Simulation summary

crystal; symmetry; functional; magnetic moment per atom [Bohr magnetons per atom]
ordered Hg0.5Cd0.5P4; P-1, #2; r²SCANh; 0.0
MgCoTi2O6; R3, #146; HSE06; 0.0